{"formula": "IrAl4Ge", "sg": "I41/amd", "case": "(101) surface, ending in half a plane of Al over Ge", "xc": "r2SCAN", "surface energy [J/m2]": 1.32}